Calculated properties

Crystal & Symmetry & Case & Functional & Remark & Result \\
\hline
Nb$_3$Mo$_3$SnGe & R3 & - & GGA-PBEsol & - & bulk resistivity at room temperature 51.6 μΩ cm \\
Ti$_2$FeB$_6$ & R-3m & - & HSE & - & lowest zone-centre optic mode frequency (negative when imaginary) 220.9 1/cm \\
Fe$_2$CoPt$_3$ & P2/m & - & r²SCAN+rVV10 & - & formation energy -0.28 eV atom⁻¹ \\
ordered Hf$_{0.5}$Ti$_{0.5}$C & Pmmn & - & r²SCAN & - & mean atomic volume 11.4 Å³/atom \\
Pb$_2$ZnO$_2$I$_2$ & C2/m & on the lattice of Pb2CdO2I2 & B3LYP & - & calculated smallest valence-to-conduction band gap at the same k-point 3.671 eV \\
PdAuIn$_2$ & P-3m1 & - & vdW-DF-cx & - & N(E) within ~0.2 eV of E$_F$ 0.419 states/eV per atom; average Fermi velocity 9.261 10⁵ m/s \\
CdPb3S3Se & R3m & - & r²SCAN & - & calculated smallest valence-to-conduction band gap at the same k-point 1.558 eV \\
LuInW$_2$O$_8$ & P-3m1 & on the lattice of ScInW2O8 & HSE & - & calculated band-gap energy 4.81 eV \\
Ga$_3$BAsBi$_3$ & Cm & - & PET-OMAD-S (machine-learned potential) & - & formation energy 0.19 eV atom⁻¹ \\
NaLi$_2$P & R3m & - & SG4 & - & calculated band-gap energy 0.45 eV \\
PtCu & Pm-3m & - & AM05 & without LO-TO splitting & maximum zone-center phonon frequency (no LO-TO splitting) 223 1/cm \\
ordered Mg$_{0.5}$Cd$_{0.5}$S$_{0.5}$Se$_{0.5}$ & Pmm2 & - & PET-OMAD-S (machine-learned potential) & - & formation energy -0.95 eV atom⁻¹ \\
NaCaHgSb & F-43m & - & r²SCAN & - & electron effective mass m* 0.19 mₑ \\
Ga$_3$NSbAs & Cc & - & GGA-PBEsol & - & average distance d$_{avg}$ from As to the 4 nearest atoms 2.455 Å; average distance d$_{avg}$ from Sb to the 4 nearest atoms 2.603 Å \\
TiPtGe & P-6m2 & - & HSE & - & lowest zone-centre optic mode frequency (negative when imaginary) 100.3 1/cm \\
Sc$_3$AsS$_2$Se$_4$ & Cm & - & MACE-MPA-0+D3(BJ) (machine-learned potential) & - & mean atomic volume 21.6 Å³/atom \\
Ba$_6$ZrSe$_8$ & Fm-3m & - & revTPSS & doubtful: it includes the strain energy of another functional's geometry & formation energy -2.02 eV atom⁻¹ \\
wurtzite gallium phosphide & - & - & GGA-PBEsol & - & lowest zone-centre optic mode frequency (negative when imaginary) 74.39 1/cm \\
Cr$_7$Ge & Pm-3 & - & GGA-PBEsol & without LO-TO splitting & maximum zone-center phonon frequency (no LO-TO splitting) 325 1/cm \\
Mo$_3$TiC$_4$ & Cmmm & - & LDA (VWN) & - & N(E) within ~0.2 eV of E$_F$ 0.500 states/eV per atom \\
Ti$_2$MoVN$_4$ & P3m1 & on the lattice of Cr2MoVN4 & r²SCAN & - & N(E) within ~0.2 eV of E$_F$ 0.613 states/eV per atom \\
SnGeO2 & P4mm & -1.5% biaxial strain in the (001) plane & LDA & - & mean atomic volume 14.4 Å³/atom \\
CuCdAlS3 & Cm & - & WC & - & calculated smallest valence-to-conduction band gap at the same k-point 0.558 eV \\
dinickel boride (Ni$_2$B) & I4/mcm & - & HSE & without LO-TO splitting & maximum zone-center phonon frequency (no LO-TO splitting) 459 1/cm \\